| Compound | Symmetry | Method | Remark | Result |
|---|---|---|---|---|
| HgCd2ZnSb4 | Pc | HSE06 | - | calculated least direct gap 0.63 eV; density 7.21 g/cm³; energy above competing phases 26 meV/atom |
| CaAl3(NO2)F12 | R-3m | HSE06 | - | calculated least direct gap 5.42 eV |
| Sn(C2H6)(HF)2F2·2H2O | P1 | HSE06 | - | calculated least direct gap 6.09 eV |
| LaSmTa2O8 | C2 | HSE06 | 4f levels left out | calculated least direct gap 5.87 eV; calculated band gap with spin-orbit coupling 5.66 eV |